Computed values

gas-phase ligand exchange between SnCl₂ and BH₃ to form SnHCl and BH₂Cl
functional: collision-limit rate theory on ωB97M-V//ωB97X-D3(BJ)
remark: not checked against measurements; no saddle was found, and the real rate may be far lower
log10 of an upper limit on the reaction probability per collision at 100 °C in the high-pressure limit: -6.1
log10 of an upper limit on the reaction probability per collision at 200 °C in the high-pressure limit: -4.7
log10 of an upper limit on the reaction probability per collision at 300 °C in the high-pressure limit: -3.8
log10 of an upper limit on the reaction probability per collision at 400 °C in the high-pressure limit: -3.1

the gas-phase protolysis ScCl3 + H2O2 → Sc(OOH)Cl2 + HCl
functional: collision-limit rate theory on ωB97M-V//ωB97X-D3(BJ)
remark: this method missed its lab check on rates; no saddle was found, and the real rate may be far lower
log10 of an upper limit on the reaction probability per collision at 400 °C in the high-pressure limit: -0.1

gas-phase reaction Al(CH3CH(CH3)O)(CH3)2 + Si(OH)(OSiH3)3 → Al(OSi(OSiH3)3)(CH3)2 + CH3CH(CH3)OH, second reactant: a molecular model of a lone silanol; surface modeled: silica
functional: ωB97M-V//ωB97X-D3(BJ)
remark: not checked against measurements; no saddle was found, and the real rate may be far lower; the pair has a much lower bound form, so the molecule may stay on the site instead
log10 of an upper limit on the reaction probability per collision at 400 °C in the high-pressure limit: -0.1